Computed values

compound; space group; case; theory; result
TaMnFeGe; #216; -; r2SCAN meta-GGA; "modulus of rigidity 138 GPa; E-modulus 349 GPa; ν 0.27; calculated density 12 g/cm^3; bulk modulus (K) 253 GPa; universal anisotropy factor A_U 0.00"
Ca6Sn2NF; #225; -; HSE06 hybrid DFT; calculated bandgap 0.61 eV
KTl2UBr8; #10; -; HSE06 hybrid DFT; calculated minimum direct band gap 1.54 eV
LaY2Sn7; #65; 119Sn Mössbauer spectrum; r2SCAN meta-GGA; mean IS (vs. CaSnO3 or SnO2) 2.29 mm/s
CsRbPdI4; #47; -; HSE06 hybrid DFT; calculated bandgap 1.83 eV
BaAu3Ge; #129; -; r2SCAN meta-GGA; "modulus of rigidity 22.5 GPa; E-modulus 61.2 GPa; ν 0.36; calculated density 11.3 g/cm^3; bulk modulus (K) 71.9 GPa; universal anisotropy factor A_U 1.4"
ZnGaPS; #160; -; r2SCAN meta-GGA; bulk modulus B 82 GPa
Ti3MnFe4; #123; -; r2SCAN + spin-orbit coupling; "magneto-crystalline anisotropy energy density K_MCA 0.82 MJ/m³; magnetocrystalline energy 0.11 meV per magnetic atom; magnetic anisotropy field H_K 2.4 T; magnetic hardness parameter κ 1.17; theoretical (BH)_max 149 kJ/m³; net spin magnetization 0.87 T"
NiWO4; #12; -; r2SCAN+U; "hole mass 2° off the c-axis 2.7 m_0; b-axis hole mass m_h,b 6.0 m_0; m_h at 2° to the (100) plane normal 8.2 m_0"
NaSb(PO4)2; #12; -; r2SCAN meta-GGA; "average Bader volume per Na atom 9.5 Å3; average Bader volume per Sb atom 8.5 Å3; average Bader volume per P atom 2.9 Å3; average Bader volume per O atom 16.0 Å3"
Co6NiRh; #187; -; r2SCAN meta-GGA; formation enthalpy 0.01 eV atom⁻¹
Sr3InO; #12; -; r2SCAN+rVV10; "occupation n_5s per In atom 1.7; band center ε_5s − E_F of occupied In states -5.11 eV; occupation n_5p per In atom 3.1; band center ε_5p − E_F of occupied In states -1.05 eV; occupation n_2p per O atom 5.4; band center ε_2p − E_F of occupied O states -3.70 eV"